W [Im-3m], under a constant hydrostatic pressure of 8 GPa, in shear on (112) along [-1-11], other stresses relaxed, stress and strain counted from the hydrostatic state
functional: r2SCAN meta-GGA
distance between the W-W neighbours that the load stretches most (at 0% shear strain): 3.142 Å
distance between the W-W neighbours that the load stretches most (at 1.4% shear strain): 3.162 Å
distance between the W-W neighbours that the load stretches most (at 3.5% shear strain): 3.194 Å
distance between the W-W neighbours that the load stretches most (at 7% shear strain): 3.250 Å
distance between the W-W neighbours that the load stretches most (at 10.5% shear strain): 3.309 Å
distance between the W-W neighbours that the load stretches most (at 14% shear strain): 3.371 Å